DFT results

Within r2SCAN meta-GGA, MgRhIn$_4$ [I4/mcm, #140] is found to have a volume of 22 Å³/atom.